Calculated properties

A Cu substitutional on Hf (CuHf) in ordered Hf0.5Zr0.5O2 in P2_1 (an ordered alloy) was studied in DD-RSH-CAM (remark: a further charge may be stable; this method missed its lab check), where its lowest stable charge equals -3 e.
An O atom (bonded to 3 In at 2.06 to 2.10 Å) in low-density amorphous InGaZnO4 (4.75 g/cm³) (defect-free, quenched sample 1) was studied in HSE06 on r²SCAN geometries (remark: such values missed their lab check; a learned potential made the glass), where its quadrupole coupling C_Q of ¹⁷O equals 4.06 MHz.
A P substitutional on Hf (PHf) in monoclinic HfO2 in P2_1/c (net spin 1 μB at charge 0 and 0 μB at charge -1) was studied in HISS (remark: one charge is never the lowest (negative U); such values missed their lab check), where its vertical emission energy if radiative (electron capture at charge 0) equals 1.76 eV and its vertical photoionization energy (electron release from charge -1) equals 4.67 eV.
The reaction O-H* + Ru(tmm)(CO)3 → O-Ru(CO)3(tmm·H)* (Ru(tmm)(CO)3 = tricarbonyl(trimethylenemethane)ruthenium) at a full inhibitor layer of benzotriazole (bound by benzotriazole + OH* → C6H4N3* + H2O; 2.1 per nm²), less one molecule per cell, on amorphous SiO2 with 4.1 OH per nm² (1.45 nm² cell) was studied in ωB97M-V//r²SCAN+rVV10 (remark: not checked against measurements; one patch of a glass that a learned potential made; the reference layer relaxed to a lower form; the slab has a lower form), where its reaction energy (from the separated reactants to the adsorbed products) equals -0.92 eV.
Within harmonic transition-state theory on optB88-vdW//rev-vdW-DF2, the reaction ScHI2* → ScI2* + H* on Al/Sc-terminated Al3Sc(111) (remark: the same calculation in rev-vdW-DF2 missed its lab check on barriers) is found to have a log10 of the forward rate constant in s⁻¹ (200 °C) of 11.1, a log10 of the forward rate constant in s⁻¹ (300 °C) of 11.5, a log10 of the forward rate constant in s⁻¹ (400 °C) of 11.8 and a log10 of the backward rate constant in s⁻¹ (300 °C, per site at unit coverages) of 11.2.
Cleavage through a sheet of S on Cu sites in the (111) plane of Cu in Fm-3m (4.52 S per nm² or 1 per 4 primitive cells of the plane, neutral cell, cut between atomic planes 2.06 Å apart) was studied in r2SCAN meta-GGA, where its rigid separation energy (rigidly separated, far apart) equals 2.147 J/m².
Within r²SCAN-D4/SMD//B3LYP-D4, the aqueous cleavage of the B-O bond of B(OH)2-OSi(OH)3 (a cluster model of borosilicate glass) by HCl (3 further explicit waters, etchant at 1 mol/L, its parts already together, an alternative to the lowest path found, direct path with no adduct) (remark: this method missed its lab check) is found to have a Gibbs energy barrier at 25 °C (largest rise from the reactants or any minimum reached first) of 98.9 kJ/mol.
Cr_Zr in free-standing monolayer 1T-ZrS2 was studied in r²SCAN+rVV10 (remark: depends on the cell's size; a lower bound, as the guest's own compounds aren't counted; not checked against measurements), where its formation energy when neutral (Zr-rich, with Cr from bcc Cr) equals 3.93 eV and its formation energy when neutral (S-rich, with Cr from bcc Cr) equals -1.26 eV.
Within r²SCAN+rVV10, free-standing monolayer h-BN with a Stone-Wales defect and one adsorbed Co atom (at the transition state for passing through) (remark: the atom heals the defect) is found to have a height above the sheet's mid-plane of -2.25 Å, a Bader charge of Co of 0.23 e, a Hirshfeld moment of Co of 2.94 μB, a net spin moment of 3 μB, a shortest Co-N distance of 1.91 Å and a deformation energy of the sheet of 0.63 eV.
the gas-phase reaction CHCCHCHCHO → CHCCHCHCO + H was studied in a collision-limit estimate on PBE0-D3(BJ) with Lindemann falloff (remark: not checked against measurements), where its log10 of an upper bound on the rate constant in s⁻¹ (300 °C, in 100 Pa of N2) equals -12.4.
Within r²SCAN+rVV10, In_ad on free-standing ML h-BN (remark: not checked against measurements) is found to have a binding energy of the free neutral atom to the sheet (positive if bound) of 0.32 eV.
Within DFT (PBEsol), the band of the scissor of CH2 bonded to C and N (mixed with the antisymmetric deformation of CH3 bonded to C; antisymmetric deformation of CH3 bonded to N; 2 modes per cell) at the reacting site after the step Hf(NEtMe)4 → Hf(NEtMe)3* + NEtMe* on clean p(2×2)-reconstructed Si(100) surface with asymmetric dimers (1.2 nm² cell) (remark: not checked against measurements; the product may have lower forms; rough, from few k-points) is found to have an infrared intensity (per cell, summed over both in-plane directions) of 41 km/mol.